Calculated properties

We ran r2SCAN meta-GGA on Ga substituting for Al in IrCuAl4 [I422] (1 in 16) and found that its substitution energy is 0.4 eV.

When O substituting for C (OC) in rhombohedral HfZrCN [R3m] (1 in every 7 substituted) is calculated with DFT (PBE), the lattice constant a is 3.265 Å, the lattice constant c is 16.02 Å, the mean distance from the doped site to its 6 nearest neighbours is 2.377 Å and the change in volume per atom is -0.406 %.

When tetragonal ordered Hf$_{0.5}$Zr$_{0.5}$C(110) [P4/mmm] (7.0 Å thick film) is calculated with DFT (PBE), the density of states within about 0.2 eV of the Fermi level is 0.198 states/eV per atom.

We ran DFT (PBE) on orthorhombic TiW$_2$(010) [Cmmm] (20.2 Å thick film) and found that its work function is 4.5 eV.